DFT results

At the r2SCAN molecular dynamics level, the recoil ejection of Br from the surface of bromine-modified reconstructed m-HfO2(001), with O replaced by 2 Br (0.9 per 100 Å²) (6.328 eV primary knock-on atom Br, 0.69 Å deeper than the outermost atom, 3 Br–Hf bonds to the slab, directed along the normal toward vacuum, 1.06 nm² cell, 0 K, one simulation) shows a force on Br at 136.81 fs (positive back toward the surface) of 0.45 eV/Å.
According to r2SCAN+rVV10, a 5-atom bismuth cluster on oxygen-covered W(110) (1/2 monolayer, three-fold hollows, 2×1) (minimum-energy configuration found, non-reacted with the surface) (remark: this method missed its lab check; a larger cell may hold a lower, longer shape; the flat form isn't level) has an adatom detachment energy (one atom, final state an isolated adatom) of -0.08 eV.
At the RPBE on r2SCAN+rVV10 geometries level, a short-circuited W(110)/Hf0.5Zr0.5O2(001)/W(110) capacitor with a polar Pca2_1 film (8-cation-layer film, cation-ordered, strained bcc W electrodes matching the film, abrupt single domain, cubic fluorite taken as zero polarization, Nb in place of W in the top electrode's first plane) (remark: not checked against measurements; such voltages were far off in lab checks, mostly with the wrong sign) shows a Vbi at D = 0 (top electron barrier minus bottom) of -0.48 V.
At the transition-state theory on HSE06-D3(BJ)//r2SCAN+rVV10 level, the reaction O-Si(OMe)3* + H2O → O-Si(OH)(OMe)2* + MeOH (co-reactant's ligand exchange; following O-H* + Si(OMe)4 → O-Si(OMe)3* + MeOH; the grafted Si is bonded to one O of the surface) on (101)-oriented alpha-cristobalite SiO2 with a silanol number of 4.9 OH/nm2 (all single silanols) (1.63 nm² supercell) (remark: r2SCAN+rVV10 missed its lab check on barriers; a higher saddle may lie on the way) shows a log10 of the rate constant (s⁻¹) for reaction from the adsorbed state at 300 °C of -0.2 and a log10 of the rate constant (s⁻¹) for reaction from the adsorbed state at 400 °C of 1.4.
At the DD-RSH-CAM level, the Sc_Ba defect in tetragonal barium titanate in No. 99 (remark: the perfect host is probably unstable at 0 K; less sure for a partly filled d or f shell; this method missed its lab check) shows a (+/0) defect level above the top of the valence band of 3.68 eV and a donor ionization energy (+/0) of 0.64 eV.
According to ωB97M-V/C-PCM//B3LYP-D4, Si–Si bond cleavage by HF in water at the (100)-like SiF2-Si edge site of the H-terminated Si10 cage cluster (3 extra explicit H2O, [etchant] = 1 M, associative pathway) (remark: this method missed its lab check) has a G(product complex) − G(separated reactants) at 25 °C of -73.0 kJ/mol.
According to r2SCAN, an O atom (bonded to 1 In, 1 Ga and 1 Zn; 3.87 Å from the defect) at interstitial H (charge -1; as a hydroxyl; nearest metals Zn at 2.4 Å, In at 2.7 Å, In at 3.1 Å, Ga at 3.1 Å and Ga at 3.2 Å) in amorphous InGaZnO_x (In/Ga/Zn molar ratio 4/1/1) (remark: not checked against measurements; a learned potential made the glass; it may ionize in a larger cell; metals trap two of the electrons, and in HSE06 such forms are almost never as stable as charge +1; includes a lasting rearrangement of the glass; without the cell's charged background, about 0.2 eV higher per unit of positive charge; with the core hole its sign may differ) has an initial-state O 1s core-level shift (CLS) from the mean O binding energy in the defect-free film of 0.23 eV and an O 1s BE shift (initial state only, same atom, defective minus pristine) of 0.12 eV.
According to r2SCAN, an interstitial Ca in phosphosilicate glass, one P to every eight Si (charge state q = 0, lowest-energy site per supercell, averaged over supercells) (remark: not checked against measurements; the glass is a bond-switching model) has a dissolution energy relative to bulk Ca of -2.96 eV and an E_sol (ref. free Ca atom) of -5.06 eV.